Task: estimate the r²SCAN+rVV10 result for the reaction C-H* + SiMe3(NMe2) → C-SiMe3* + HNMe2 (ligand exchange on a hydrogen-ended surface) on diamond(111), with one H on each top C atom (0.88 nm² cell) (remark: a structure isn't fully relaxed).
Answer: zero-point vibrational energy (ZPVE) correction to the barrier height, measured from the adsorbed state -0.05 eV and zero-point correction to E_TS, with the separated reactants as the zero of energy -0.05 eV

Q: What does ωB97M-V//ωB97X-D3(BJ) give for the gas-phase dissociation TaO(NH2) → TaO + NH2 (remark: not checked against measurements; spin-contaminated)?
A: The bond strength (BDE, 0 K) is 4.04 eV.

Q: What does rev-vdW-DF2 give for NH* on Al-terminated θ-CuAl₂(001) (1.46 nm² cell) (remark: the surface itself rearranges)?
A: The surface work function at 10.9 adsorbates/nm² is 2.45 eV, the adsorbate Bader charge, averaged over the adlayer, at 10.9 adsorbates/nm² is -1.61 e, the surface work function at 11.6 adsorbates/nm² is 2.52 eV, the adsorbate Bader charge, averaged over the adlayer, at 11.6 adsorbates/nm² is -1.60 e, the surface work function at 13.0 adsorbates/nm² is 2.74 eV and the adsorbate Bader charge, averaged over the adlayer, at 13.0 adsorbates/nm² is -1.58 e.

Task: estimate the RPBE//rev-vdW-DF2 result for the decomposition of the HCl adsorbate to Cl and H adatoms on silicon-terminated Mo₅Si₃(110).
Answer: intrinsic activation energy of the surface step, from the adsorbed reactant 0.23 eV and apparent activation energy relative to the gas-phase reactant 0.25 eV